When KCoO2 in P4/nmm is calculated with r²SCAN+U+rVV10, the ΔH_f is -1.4 eV per atom.
We ran r2SCAN on Al₂CaLa in Ama2 and found that its ΔH_f is -0.3 eV per atom.
When BaAuF in P21/m is calculated with PBE, the ΔH_f is -2.2 eV per atom.
We ran PBE on GdPd2Si in Pnma and found that its ΔH_f is -1.0 eV per atom.
We ran r²SCAN+rVV10 on F₈GeSc₂ in P4/nmm and found that its ΔH_f is -3.7 eV per atom.
We ran r²SCAN+rVV10 on Rb3K5Be8O12 in Pm and found that its ΔH_f is -2.3 eV per atom.
We ran vdW-DF-cx on As₂SSn in Pmn2₁ and found that its ΔH_f is -0.2 eV per atom.
We ran r2SCAN on NNiPTh in P4/nmm and found that its ΔH_f is -1.4 eV per atom.
We ran PBE on AlZr₂ in P6/mmm and found that its ΔH_f is 0.0 eV per atom.
When OSeZr in P3m1 is calculated with r²SCAN+D4, the ΔH_f is -2.5 eV per atom.
When L21 Co₂CrGe is calculated with PBE, the ΔH_f is -0.1 eV per atom.
We ran r2SCAN on Nb₅Rh₆Zr₂ in R3̄m and found that its ΔH_f is -0.5 eV per atom.